Calculated properties

We ran r²SCAN with semicore states on an In atom (bonded to 5 O at 2.07 to 2.26 Å) in a-InGaZnO4 (undefected host, quenched structure no. 7) (remark: such values missed their lab check, which had only other elements; a learned potential made the glass) and found that its ¹¹⁵In quadrupole coupling C_Q (eQV_zz/h) is -188 MHz.